Calculated properties

DFT-PBEsol gives AgCuHgGeSe4 [I-4] a bulk modulus of 61 GPa.
DFT (r2SCAN) predicts that GaAl₂N₃ [Imm2, No. 44] (at p = 20 GPa) has a longest distance from N to its first shell of neighbours of 1.904 Å and a change in volume of -7.920 %.